Simulation summary

At the r²SCAN+U level, interstitial O in CaNi4O8 (R-3m) shows a binding energy of one added O atom of -0.48 eV, a volume that one added O atom takes up of 3.6 Å³, a change of the cell's net moment with one O atom added of 0.00 μB and a size of the change of volume on adding one O atom of 3.6 Å³. At the HSE06 level, WMoTe4 (Pmmn, no. 59) shows a theoretical band gap of 1.23 eV. According to r2SCAN, HgPt4Te3 (Pm) has a volume of 23.3 Å³ per atom. According to r2SCAN, the (010) face of Ag15CuGa8B8O32 (C2, no. 5) has a surface energy of 1.20 J/m². According to r2SCAN, IrCu2Be15 (Imm2, no. 44) has a density of 4.90 g/cm³, a cohesive energy of 4.20 eV/atom and a states at Fermi level of 0.152 per eV per atom. According to r2SCAN, PbMg3Mo6O16 (R-3m) has a formation energy of -2.25 eV per atom. According to HSEsol, CdZn3Te4 (P-43m, no. 215) has a net magnetic moment of 0.00 μB per atom. According to DD-RSH-CAM with spin-orbit coupling, V2W8Mo2O35 (P-1) has a theoretical excess of the least direct gap over the band gap by DD-RSH-CAM of 0.27 eV. At the r²SCAN+rVV10 level, the (021) face of Sr3AlN3 (C2/m, no. 12) (remark: perhaps lowered by a distortion) shows a surface energy of 1.15 J/m². According to r2SCAN, the (001) face of Hf4Ti2Os4Au3 (I4/mmm, no. 139) has a surface energy of 0.90 J/m². According to HSE06, Mg7OsMo16O56 (P1, no. 1) has a theoretical band gap of 1.79 eV. At the r²SCAN, with faces that a learned potential relaxed and DFT didn't level, AlB2-type NbB2 (P6/mmm) shows a formation energy of a 5 nm particle, from slabs that a learned potential relaxed and DFT didn't of -0.577 eV per atom. According to HSE06, Sm6MoO12 (R-3, no. 148) (remark: 4f levels left out) has a theoretical least direct gap of 3.53 eV. At the RPBE level, the (001) face of Pd6AsS (Pmc2_1, no. 26) shows an adsorption energy of whole H2 in RPBE of -0.19 eV. According to the study of a defect (r²SCAN, along one configuration coordinate), Rb on Sr's site in Sr2PI (R-3m) has a room-temperature width of the acceptor's emission band of 0.30 eV and a defect's Huang-Rhys factor of 15.0. According to r²SCAN+U, zircon-type CaCrO4 has a shear modulus of 31 GPa and a Young's modulus of 83 GPa. At the r2SCAN level, FeNiP (Pnma, no. 62) shows a largest atomic moment of 2.41 μB, a magnetisation of 0.00 T, a size of the spin polarisation at Fermi level of 0.00 % and a lead of parallel spins over the best other order of -130 meV per magnetic atom. According to r²SCAN+D4, B2TeO6 (P2_1/c, no. 14) has a volume of 10.7 Å³ per atom. At the r2SCAN level, a neutral zinc vacancy defect (v_Zn) in ZnGeP2 (I-4, no. 82) shows a change of the net moment by a vacancy of 0.00 μB. According to band alignment (HSE06, as a correction to r²SCAN+rVV10), the (100) face of SiBAsO6 (C2, no. 5) (against: CdTe) has a barrier for electrons from CdTe by HSE06 at the most stable face of -0.13 eV, a barrier for holes from CdTe by HSE06 at the most stable face of 5.04 eV and a limiting barrier from CdTe by HSE06 of -0.13 eV. At the PBEsol level, NiIrIn3 (P21/m) shows a shear modulus of 52 GPa and a Young's modulus of 138 GPa. At the r²SCAN+rVV10 level, the (10-10) surface of Sr10V6O25 (P-6) shows a surface energy of 0.85 J/m². According to r2SCAN, Hf3Ru2Pb2 (I4/mmm) has a volume of 21.3 Å³ per atom. At the HSE06 level, Ca2La2Mn2O9 (P321, no. 150) shows a theoretical least direct gap of 4.18 eV and an energy above competing phases of 21 meV/atom. At the r²SCANh level, Ga2Ge2O7 (P2_1/c, no. 14) shows a formation energy of -1.91 eV per atom. At the r2SCAN level, the (001) face of TiNi2Pt (Cmcm, no. 63) (without spin polarization) shows a surface energy of 2.12 J/m². At the r2SCAN level, La2O2(CN2) (P-3m1, no. 164) shows a formation energy of -2.33 eV per atom. At the r2SCAN level, beta′-NbRu shows a density of 10.21 g/cm³, an energy above competing phases of 81 meV/atom, a cohesive energy of 6.57 eV/atom and a states at Fermi level of 1.12 per eV per atom. At the r2SCAN level, the (201) face of tetragonal YOF (P4/nmm, no. 129) shows a surface energy of 0.97 J/m². At the TASK level, CdSnF6 (P42/n) shows a theoretical excess of the least direct gap over the band gap in TASK of 0.00 eV. According to r²SCAN+rVV10, Be2Se3 (Pnma, no. 62) (without spin polarization) has a theoretical least direct gap of 0.41 eV. According to HSE06, Cs2SiSb2 (Ibam, no. 72) has a theoretical band gap of 1.20 eV.